DFT results

formula, system, method, remark, mean cation–O bond length for 2-coordinate O on the negatively polarized surface [Å], average partial charge (Bader) of O with cation coordination number 2 at the negative polar surface [e], mean cation–O bond length for 3-coordinate O on the negatively polarized surface [Å], average partial charge (Bader) of O with cation coordination number 3 at the negative polar surface [e], mean metal–OH distance for OH bonded to 2 metal atoms at the negative polar face [Å], mean Bader charge on OH bonded to 2 cations at the negative polar face [e]
polar o-phase (Pca21) Hf₀.₅Zr₀.₅O₂ (101) film with 12 layers of metal ions and vacuum on both sides, "polar axis c, Hf and Zr in alternate planes, with 1 × (OH⁻ added on the positive face and H⁺ added on the negative face) per 37 Å² cell", r2SCAN+rVV10, not checked against measurements, 1.98, -1.25, 2.15, -1.32, 2.23, -0.71